Computed values

F-43m ZnSe containing 3.4×10²⁰ cm⁻³ of Ga_Zn defects (1.56% of Zn sites), periodic neutral impurities, r2SCAN lattice of the undoped host, spin-orbit coupling neglected / TASK on r2SCAN geometries (remark: not checked against measurements; its carriers are neither clearly free nor bound) / mean energy of the minority-spin Ga s level in the conduction band (above the valence band edge) 3.60 eV / bottom of the minority-spin Ga s level in the conduction band (above the valence band edge) 3.45 eV / top of the minority-spin Ga s level in the conduction band (above the valence band edge) 3.70 eV / filling of the minority-spin Ga s level in the conduction band 0.0 % / share on Ga of the minority-spin Ga s level in the conduction band 29 %